InF3(01-12), ligand transfer F* + GeCl4 → Cl* + GeFCl3, which hands Cl to a top In atom (originally bonded to 6 F), surface area of 1.17 nm² per cell by r2SCAN+rVV10 → length of the new Cl-In bond in the product 2.55 Å